At the DFT-r2SCAN level, EuHfF7 (P2_1) shows a n(Eu 5d) per atom summed over filled states of 0.9, a europium 5d band centre (filled states only, valence band top at zero) of -3.34 eV, a n(Eu 4f) per atom summed over filled states of 6.1, a europium 4f band centre (filled states only, valence band top at zero) of -0.54 eV, a n(Hf 5d) per atom summed over filled states of 1.4 and a hafnium 5d band centre (filled states only, valence band top at zero) of -3.77 eV. According to DFT-r2SCAN, Tm3Pd4Ge4 (Immm) has a n(Ge 4p) per atom summed over filled states of 3.0 and a germanium 4p band centre (filled states only, Fermi level at zero) of -3.17 eV. At the DFT-r2SCAN level, Y2Zn2Ga3 (Cmcm) shows a n(Ga 4p) per atom summed over filled states of 2.8 and a gallium 4p band centre (filled states only, Fermi level at zero) of -2.62 eV. According to DFT-r2SCAN, HfTa6Sn6 (P6/mmm) has a n(Hf 5d) per atom summed over filled states of 3.0, a hafnium 5d band centre (filled states only, Fermi level at zero) of -2.24 eV, a n(Ta 5d) per atom summed over filled states of 4.2, a tantalum 5d band centre (filled states only, Fermi level at zero) of -2.59 eV, a n(Sn 5s) per atom summed over filled states of 1.3 and a tin 5s band centre (filled states only, Fermi level at zero) of -8.28 eV. According to DFT-r2SCAN, CaTiPd2 (P4/mmm) has a n(Ti 3d) per atom summed over filled states of 2.8, a titanium 3d band centre (filled states only, Fermi level at zero) of -2.27 eV, a n(Pd 4d) per atom summed over filled states of 9.4 and a palladium 4d band centre (filled states only, Fermi level at zero) of -3.52 eV. According to r2SCAN+rVV10, Cu2SnTe3 (Fdd2) has a n(Cu 3d) per atom summed over filled states of 9.8, a copper 3d band centre (filled states only, Fermi level at zero) of -2.71 eV, a n(Sn 5s) per atom summed over filled states of 1.5, a tin 5s band centre (filled states only, Fermi level at zero) of -8.44 eV, a n(Sn 5p) per atom summed over filled states of 2.2 and a n(Te 5s) per atom summed over filled states of 1.8. According to DFT-r2SCAN, Sc2TiInN (P4/mmm) has a n(Sc 3d) per atom summed over filled states of 1.8, a scandium 3d band centre (filled states only, Fermi level at zero) of -2.33 eV, a n(Ti 3d) per atom summed over filled states of 2.7, a titanium 3d band centre (filled states only, Fermi level at zero) of -1.86 eV, a n(In 5s) per atom summed over filled states of 1.2 and an indium 5s band centre (filled states only, Fermi level at zero) of -6.45 eV. At the DFT-r2SCAN level, YFe12B6 (R-3m) shows a n(Y 4d) per atom summed over filled states of 2.1, an yttrium 4d band centre (filled states only, Fermi level at zero) of -2.88 eV, a n(Fe 3d) per atom summed over filled states of 6.7, an iron 3d band centre (filled states only, Fermi level at zero) of -2.91 eV, a n(B 2p) per atom summed over filled states of 2.8 and a boron 2p band centre (filled states only, Fermi level at zero) of -4.23 eV. According to DFT-r2SCAN, Mn5SiB2 (I4/mcm) has a n(Mn 3d) per atom summed over filled states of 5.9, a manganese 3d band centre (filled states only, Fermi level at zero) of -2.46 eV, a n(Si 3p) per atom summed over filled states of 3.1, a silicon 3p band centre (filled states only, Fermi level at zero) of -4.30 eV, a n(B 2p) per atom summed over filled states of 2.7 and a boron 2p band centre (filled states only, Fermi level at zero) of -4.58 eV. At the DFT-r2SCAN level, Ca2AgGe3 (Fmmm) shows a n(Ag 4d) per atom summed over filled states of 9.8, a silver 4d band centre (filled states only, Fermi level at zero) of -5.77 eV, a n(Ge 4s) per atom summed over filled states of 1.5, a germanium 4s band centre (filled states only, Fermi level at zero) of -9.16 eV, a n(Ge 4p) per atom summed over filled states of 3.4 and a germanium 4p band centre (filled states only, Fermi level at zero) of -3.09 eV. At the DFT-r2SCAN level, CsOsRhP2 (I-4m2) shows a n(P 3p) per atom summed over filled states of 3.6 and a phosphorus 3p band centre (filled states only, Fermi level at zero) of -4.10 eV. At the DFT-r2SCAN level, Mg3Rh2ZnIn3 (P-62m) shows a n(In 5p) per atom summed over filled states of 2.7 and an indium 5p band centre (filled states only, Fermi level at zero) of -3.27 eV. According to DFT-r2SCAN, TlPa(BO3)2 (C2/c) has a n(Pa 5f) per atom summed over filled states of 1.4, a protactinium 5f band centre (filled states only, valence band top at zero) of -2.09 eV, a n(B 2p) per atom summed over filled states of 1.0, a boron 2p band centre (filled states only, valence band top at zero) of -4.15 eV, a n(O 2p) per atom summed over filled states of 4.7 and an oxygen 2p band centre (filled states only, valence band top at zero) of -2.51 eV. According to DFT-r2SCAN, sodalite (Na4Al3Si3O12Cl) has a n(Cl 3p) per atom summed over filled states of 5.8 and a chlorine 3p band centre (filled states only, valence band top at zero) of -0.48 eV. At the DFT-r2SCAN level, MoCr3Ga2C2 (P3m1) shows a n(Mo 4d) per atom summed over filled states of 5.1, a molybdenum 4d band centre (filled states only, Fermi level at zero) of -3.31 eV, a n(Cr 3d) per atom summed over filled states of 5.0, a chromium 3d band centre (filled states only, Fermi level at zero) of -2.57 eV, a n(Ga 4s) per atom summed over filled states of 1.1 and a gallium 4s band centre (filled states only, Fermi level at zero) of -6.47 eV. According to DFT-r2SCAN, ZrCrAs2 (P-3m1) has a n(Zr 4d) per atom summed over filled states of 3.0, a zirconium 4d band centre (filled states only, Fermi level at zero) of -2.64 eV, a n(Cr 3d) per atom summed over filled states of 4.9, a chromium 3d band centre (filled states only, Fermi level at zero) of -2.32 eV, a n(As 4s) per atom summed over filled states of 1.6 and an arsenic 4s band centre (filled states only, Fermi level at zero) of -11.26 eV. At the DFT-r2SCAN level, CaBiO2At (I4mm) shows a n(At 6p) per atom summed over filled states of 5.6 and an astatine 6p band centre (filled states only, valence band top at zero) of -1.64 eV. According to r2SCAN+rVV10, C20H24CdCl2N8 (P-1) has a n(Cd 4d) per atom summed over filled states of 10, a cadmium 4d band centre (filled states only, valence band top at zero) of -7.00 eV, a n(C 2p) per atom summed over filled states of 2.8, a carbon 2p band centre (filled states only, valence band top at zero) of -5.49 eV, a n(N 2p) per atom summed over filled states of 3.9 and a nitrogen 2p band centre (filled states only, valence band top at zero) of -5.10 eV. At the DFT-r2SCAN level, Hf2V2C3 (C2/m) shows a n(Hf 5d) per atom summed over filled states of 2.9, a n(V 3d) per atom summed over filled states of 3.8, a vanadium 3d band centre (filled states only, Fermi level at zero) of -2.71 eV, a n(C 2p) per atom summed over filled states of 3.3 and a carbon 2p band centre (filled states only, Fermi level at zero) of -3.93 eV. At the r2SCAN+rVV10 level, Ba2SrPbS4 (Imma) shows a n(Ba 5p) per atom summed over filled states of 6.0, a barium 5p band centre (filled states only, valence band top at zero) of -11.94 eV, a n(Pb 6s) per atom summed over filled states of 2.0, a lead 6s band centre (filled states only, valence band top at zero) of -6.45 eV, a n(Pb 6p) per atom summed over filled states of 1.6 and a n(S 3p) per atom summed over filled states of 5.3. According to r2SCAN+rVV10, TlBa6Te2I3 (C2/m) has a n(Te 5s) per atom summed over filled states of 1.9, a tellurium 5s band centre (filled states only, Fermi level at zero) of -11.36 eV, a n(Te 5p) per atom summed over filled states of 5.4, a tellurium 5p band centre (filled states only, Fermi level at zero) of -3.08 eV, a n(I 5p) per atom summed over filled states of 5.7 and an iodine 5p band centre (filled states only, Fermi level at zero) of -5.04 eV. According to DFT-r2SCAN, CaMn6GaGe5 (P-6m2) has a n(Ge 4s) per atom summed over filled states of 1.5, a germanium 4s band centre (filled states only, Fermi level at zero) of -8.85 eV, a n(Ge 4p) per atom summed over filled states of 3.2 and a germanium 4p band centre (filled states only, Fermi level at zero) of -3.26 eV. According to DFT-r2SCAN, LaCoGa3 (I4mm) has a n(Ga 4s) per atom summed over filled states of 1.1, a gallium 4s band centre (filled states only, Fermi level at zero) of -6.25 eV, a n(Ga 4p) per atom summed over filled states of 2.1 and a gallium 4p band centre (filled states only, Fermi level at zero) of -3.03 eV. At the DFT-r2SCAN level, Sc2Pd2GaAl3 (Cm) shows a n(Ga 4p) per atom summed over filled states of 2.5, a gallium 4p band centre (filled states only, Fermi level at zero) of -2.98 eV, a n(Al 3p) per atom summed over filled states of 2.3 and an aluminum 3p band centre (filled states only, Fermi level at zero) of -3.02 eV.